Computed values

We ran r2SCAN+rVV10 on a Si₂Ge≡Ge• centre near the SiO2/relaxed Si0.5Ge0.5(001) interface (0.5 Å into the Si0.5Ge0.5 from interface 2, total charge 0, reaction: Ge• + H2O → Ge-OH + H) (remark: one path at one site in one model; the released atom ends up bonded, not free; not checked against measurements) and found that its IS energy referenced to the separated reactants, neutral dangling bond and gas-phase H2O is -0.40 eV, its energy at the top of the minimum-energy path relative to the unreacted neutral dangling bond and isolated H2O is 0.78 eV and its energy change from the isolated neutral dangling bond and gaseous H2O to the final state is -0.07 eV.
When a Ge dangling bond (backed by three Ge) near the interface of GeO2 on Ge(001) (1.5 Å into the Ge from interface 2, total charge 0, reaction: Ge• + H2O → Ge-OH + H) is calculated with RPBE (remark: one path at one site in one model; not checked against measurements), the IS energy referenced to the separated reactants, neutral dangling bond and gas-phase H2O is 0.42 eV.